DFT (r2SCAN) run on Au2ZnZr in Pmmn finished: unscreened plasma energy of the conduction electrons = 5.12 eV, lowest unscreened intraband plasma energy over electric-field directions = 4.88 eV, lowest plasmon frequency = 12.63 eV, localised surface plasmon Q factor (−ε1/ε2) for 633 nm light = 0.17, αs (opaque sample) = 43 %, luminous transmittance of a 10 nm thick film = 31 %
DFT (r2SCAN) run on InMg5Rh6 in Immm finished: unscreened plasma energy of the conduction electrons = 6.23 eV, lowest plasmon frequency = 15.20 eV, localised surface plasmon Q factor (−ε1/ε2) for 633 nm light = 0.34, αs (opaque sample) = 34 %, luminous transmittance of a 10 nm thick film = 33 %, bandwidth of hyperbolic dispersion = 0.00 eV
DFT (r2SCAN) run on Ag3Mg in I4/mmm finished: unscreened plasma energy of the conduction electrons = 8.85 eV, lowest unscreened intraband plasma energy over electric-field directions = 8.76 eV, lowest plasmon frequency = 7.26 eV, localised surface plasmon Q factor (−ε1/ε2) for 633 nm light = 9.3, αs (opaque sample) = 12 %, luminous transmittance of a 10 nm thick film = 60 %
DFT (r2SCAN) run on Ag3CuHf2 in P4mm finished: unscreened plasma energy of the conduction electrons = 3.48 eV, lowest unscreened intraband plasma energy over electric-field directions = 2.92 eV, lowest plasmon frequency = 11.43 eV, αs (opaque sample) = 48 %, luminous transmittance of a 10 nm thick film = 22 %, bandwidth of hyperbolic dispersion = 0.00 eV